Calculated properties

Compound, Space group, System, Method, Result
Cu4Ge2TeSSe4, "Cm, no. 8", superlattice period 2 + 2, DFT (r2SCAN), mean S–neighbor distance (4 nearest neighbors) 2.342 Å; mean Te–neighbor distance (4 nearest neighbors) 2.579 Å
In2Zn2As2SeS, "Pm, no. 6", superlattice period 1 + 1, hybrid DFT (HSE06), mean S–neighbor distance (4 nearest neighbors) 2.505 Å; mean Se–neighbor distance (4 nearest neighbors) 2.581 Å
Sn2Ir2SeS, "P-1, no. 2", superlattice period 4 + 4, hybrid DFT (HSE06), mean S–neighbor distance (4 nearest neighbors) 2.442 Å
Pb2Pd2SeS, "P2_1, no. 4", superlattice period 4 + 4, DFT (r2SCAN), mean S–neighbor distance (4 nearest neighbors) 2.548 Å; mean Se–neighbor distance (4 nearest neighbors) 2.628 Å